DFT results

## hexagonal KV$_3$Ge$_2$O$_9$ (P6$_3$/mmc, #194)
PBE+U results
formation energy from the elements: -2.38 eV per atom

## rhombohedral NiClI (R3m, #160)
PET-OMat-S+D3(BJ) (machine-learned potential) results
formation energy from the elements: -0.60 eV per atom

## Nb2WCN2 (P3m1)
revTPSS results
remark: doubtful: it includes the strain energy of another functional's geometry
formation energy from the elements: -0.83 eV per atom

## monoclinic Zr$_2$TiN$_3$ (C2/m, #12), C2/m-type order, 50% pairs of dissimilar atoms
BLYP results
remark: doubtful: it includes the strain energy of another functional's geometry
formation energy from the elements: -1.64 eV per atom